According to r²SCAN+rVV10, a C atom (in C6H17N3Si; bonded to 2 H and N, and to 3 W of the surface) of reacted SiH(NMe2)3 (split into C6H18N3Si (on W) and H (on W)) on bare W(110) surface (coverage 0.88 per nm²) (remark: other products may be lower) has a d$_{min}$(C–H) of 1.11 Å, a longest C–H bond of 1.12 Å, a C–N bond length of 1.47 Å, a minimum adsorbate–substrate bond length d(C–W) of 2.31 Å, a length of the longest bond from carbon to surface tungsten of 2.59 Å and a height z (z = 0 at the top heavy atom of the adsorbate-free surface) of 1.8 Å. At the LAK on r²SCAN geometries level, an O atom (bonded to 2 In and 1 Zn; 2.69 Å from the defect) at interstitial H (charge -1; as H on metal; nearest metals In at 1.8 Å, In at 2.1 Å, Zn at 2.2 Å, Zn at 2.8 Å and Ga at 3.0 Å) in amorphous In-Ga-Zn oxide (In:Ga:Zn = 4:1:1) (remark: such values missed their lab check; a learned potential made the glass; the structure isn't a minimum in HSE06; usually not the lowest form at this charge) shows a ¹⁷O NMR quadrupolar coupling parameter C_Q of 4.31 MHz. At the HSE06 hybrid DFT level, interstitial N in 3C-SiC (space group F-43m) (3C polytype, charge 0, spin 1/2, about C2v symmetry, nucleus: C with 4 Si at 1.85 to 1.89 Å, 2.79 Å from the atom with the most spin, mean of 4 alike) shows a smallest-magnitude principal value of the ¹³C hyperfine tensor of 13.4 MHz, a middle principal component of the carbon-13 HFC tensor (ordered by magnitude) of 13.6 MHz, a ¹³C hyperfine tensor eigenvalue with the largest absolute value of 21.4 MHz and a part of the ¹³C hyperfine constant a$_{iso}$ due to core-electron spin polarization of -2.16 MHz. According to r²SCAN ΔSCF on r²SCAN+rVV10 geometries, a Si atom (in C6H15NSi; bonded to H and N, and to N and 3 Ta of the surface) of reacted SiH3(NiPr2) (split into C6H16NSi (on N and Ta) and H (on Ta)) on bare cubic TaN(100), distorted (coverage 0.65 per nm²) (remark: not checked against measurements; the thin slab distorts; the surface is metastable, as it has a lower form; the slab is probably too thin, so it may be 0.4 eV off; other products may be lower) has a ΔBE(Si 2p3/2) vs. Si bonded to 3 H and N in SiH$_3$(NiPr$_2$)(g) (adsorbate-free surface work function added) of -2.48 eV, an initial-state part of the Si 2p3/2 shift (relative to Si bonded to 3 H and N in gaseous SiH3(NiPr2), after adding the adsorbate-free surface's work function) of 0.29 eV and a final-state (screening) part of the Si 2p3/2 shift (relative to Si bonded to 3 H and N in gaseous SiH3(NiPr2), after adding the adsorbate-free surface's work function) of -2.77 eV.